First-principles data

crystal	symmetry	system	functional	change in net magnetic moment per vacancy [μB]
Zr2InN	P63/mmc	neutral N vacancy	r²SCAN	0.00